Calculated properties

* MgHgZnS₃ in Imm2, No. 44: r2SCAN+D3(BJ)-ATM hole mass (harmonic mean over directions) 0.472 m_e
* Zn₂F₃I in Cm, No. 8: vdW-DF3-opt1 hole mass (harmonic mean over directions) 1.044 m_e
* Sc3InGaN5 in R3m: DFT-r2SCAN hole mass (harmonic mean over directions) 0.613 m_e
* NaYBi₂O₆ in R3, No. 146: DFT-PBEsol hole mass (harmonic mean over directions) 1.478 m_e, shear modulus (Hill average) 43.50 GPa, Young's modulus (Hill average) 114.1 GPa, elastic constant C11 182.7 GPa, elastic constant C12 91.64 GPa
* Ca₃S₂BrCl in Cm, No. 8: DFT-r2SCAN (remark: doubtful) hole mass (harmonic mean over directions) 1.350 m_e
* CsNbBr₆ (cesium hexabromoniobate(V)) in R3̄m, No. 166: SCAN+rVV10 (remark: doubtful) hole mass (harmonic mean over directions) 2.505 m_e
* Sr3Lu4O9 in R3: mBEEF hole mass (harmonic mean over directions) 1.304 m_e
* AgCuIn₂SeSTe₂ in P1, No. 1: DFT-r2SCAN hole mass (harmonic mean over directions) 0.162 m_e, highest zone-centre vibration of the computed cell 282.4 cm⁻¹, energy of mixing from AgCuIn2Se2Te2 and AgCuIn2S2Te2 in the C2 structure -1.064 meV/atom